HSE06 run on MnNi4Ge3 [Im-3m] (remark: not the ground state) finished: DOS within ~0.2 eV of EF = 0.243 states/eV per atom, DOS spin polarization near EF = -3.01 %, largest single-site spin moment (m_max) = 4.209 μ_B